Calculated properties

The Se_Si-In_Si complex in c-Si (in the q = +1 charge state) was studied in r2SCAN meta-GGA (remark: such values missed their lab check; one k-point can split like atoms by about 0.3 eV; the frozen core may make Si's shifts 10 to 20% too large), where its initial-state Si 2p binding-energy shift from the perfect crystal (mean over 3 atoms 3.1 Å from the defect's centre, the lower in value of 2 sorts there) equals -0.15 eV, its initial-state Si 2p binding-energy shift from the perfect crystal (mean over 3 atoms 3.1 Å from the defect's centre, the higher in value of 2 sorts there) equals 1.20 eV, its initial-state Si 2p binding-energy shift from the perfect crystal (mean over 5 atoms 4.0 Å from the defect's centre) equals 0.41 eV, its initial-state Si 2p binding-energy shift from the perfect crystal (mean over 3 atoms 4.9 Å from the defect's centre, the lower in value of 2 sorts there) equals 0.14 eV and its initial-state Si 2p binding-energy shift from the perfect crystal (mean over 3 atoms 4.9 Å from the defect's centre, the higher in value of 2 sorts there) equals 0.37 eV.